DFT results

## barium tungsten oxide (BaW2O7) in C2/c, #15
DFT-r2SCAN results
calculated electronic band gap: 3.09 eV

## lead osmium oxide (PbOs2O6) in P-31m, #162
DFT-HSE06 results
calculated electronic band gap: 2.18 eV

## Na2Cd12S15 in P1
r²SCAN+rVV10 results
calculated electronic band gap: 0.82 eV

## Cu2NiIn intermetallic in P4mm, #99
DFT-r2SCAN results
calculated electronic band gap: 0.00 eV

## FePd3GaAl3 intermetallic in R3m, #160
DFT-r2SCAN results
calculated electronic band gap: 0.00 eV

## silver tungsten oxide (Ag10W3O14) in P2, #3
DFT-HSE06 results
calculated electronic band gap: 1.62 eV

## Cs14(Te3)(PO4)4 in P1
an optimally tuned hybrid with spin-orbit coupling results
calculated electronic band gap: 2.65 eV

## Ni4AgZn4Al intermetallic in P4/mmm, #123
DFT-HSE06 results
calculated electronic band gap: 0.00 eV

## K6PbMgSc4S12 in P2/m, start: r²SCAN
GW (G₀W₀@r²SCAN) results
calculated electronic band gap: 1.80 eV

## cobalt zirconium ruthenium oxide (CoZrRuO6) in P-31c, #163
r²SCAN+U results
calculated electronic band gap: 0.64 eV

## Sr3Au2O4 in Pnnm
DFT-r2SCAN results
calculated electronic band gap: 2.37 eV

## Mg9SiSb2N2 in P-3m1, #164
r²SCAN+rVV10 results
calculated electronic band gap: 0.25 eV